Calculated properties

A substitutional S impurity at the N site (next to 1 Mo and 5 Sc) in Sc₃MoN₄ in P2/c (1 of 16 replaced) was studied in HSE03, where its electronic DOS in a window of about ±0.4 eV centered on the Fermi energy equals 0.138 states/eV per atom.

Within HSE06 hybrid DFT, Fe₂ZnAl(100) in I4̄m2 (5.4-Å-thick slab) (remark: doubtful) is found to have a workfunction of 4.2 eV.